We ran DFT (r2SCAN) on MnCu5Ge2 [P4/mmm] and found that its nearest neighbours (Cu–Cu) is 2.59 Å, its nearest neighbours (Cu–Ge) is 2.59 Å and its nearest neighbours (Mn–Ge) is 2.61 Å.

When BaAg$_2$GaSe$_4$ [#23] is calculated with r2SCAN+rVV10, the nearest neighbours (Ga–Se) is 2.40 Å, the nearest neighbours (Ag–Se) is 2.58 Å and the nearest neighbours (Ba–Se) is 3.31 Å.

We ran DFT (r2SCAN) on LaGaSn$_2$ [#123] and found that its colour CIELAB (L*) is 87, its colour CIELAB (a*) is 2, its colour CIELAB (b*) is 3 and its colour CIELAB (C*) is 4.

We ran DFT (r2SCAN) on Fe$_3$Co$_2$Rh [#123] and found that its formation energy is -0.2 eV per atom.

We ran DFT (r2SCAN) on SrAu4Al8Si [I4/mmm] and found that its width of hyperbolic range is 0.00 eV and its mean interband ε2 from 800 to 2500 nm is 39.

When Ti$_3$ZnC [#12] is calculated with DFT (r2SCAN), the mean Bader charge (Ti) is 1.16 e, the mean Bader charge (Zn) is -1.28 e and the mean Bader charge (C) is -2.21 e.

We ran r2SCAN+rVV10 on Sr$_5$In$_2$As$_6$ [#55] and found that its gap slope with pressure is 10.5 meV/GPa, its theoretical gap slope with log volume is -0.50 eV, its theoretical least direct gap slope with log volume is -0.47 eV and its hydrostatic bulk modulus is 47.8 GPa.

We ran DFT (r2SCAN) on Pt$_5$Cu$_2$Ga [#55] and found that its interband ε2 (3 eV) is 11 and its interband ε2 (5 eV) is 5.9.

We ran DFT (r2SCAN) on orthorhombic DyFe4Si2 [Pnnm, no. 58] and found that its field gradient Vzz (Si) is 0.90 ×10²¹ V/m² and its field gradient's asymmetry (Si) is 0.64.

When Ca$_3$Ni$_7$Si$_2$ [#166] is calculated with DFT (r2SCAN), the bulk modulus is 108 GPa.

We ran r2SCAN+rVV10 on Cm$_2$SeCl$_4$ [#15] and found that its electron density of states mass is 33 m_e, its effective density of conduction states at 300 K is 4.9e+21 per cm³, its distance to the next conduction band of its spin is 0.00 eV, its hole mass is 2.0 m_e, its hole density of states mass is 6.1 m_e and its effective density of valence states at 300 K is 3.8e+20 per cm³.

We ran r2SCAN+rVV10 on CsK$_2$AgI$_4$ [#63] and found that its formation energy is -1.4 eV per atom.

We ran DFT (r2SCAN) on Li$_2$Sc$_2$PdPtAl$_2$ [#115] and found that its states at the Fermi level per eV per atom of its element (Sc 3d) is 1.40, its states at the Fermi level per eV per atom of its element (Pd 4d) is 0.24, its states at the Fermi level per eV per atom of its element (Pt 5d) is 0.29 and its states at the Fermi level per eV per atom of its element (Al 3p) is 0.94.

When Ba$_3$In$_2$MoO$_9$ [#164] is calculated with DFT (r2SCAN), the formation energy is -2.5 eV per atom.

When LiAgTc2O8 [P-3m1] is calculated with DFT (r2SCAN), the electron mass (in the ab plane) is 4.2 m_e and the electron mass (along c) is 5.1 m_e.

When Ba4Pt2Ga3 [C2/m] is calculated with DFT (r2SCAN), the volume is 30 Å³ per atom.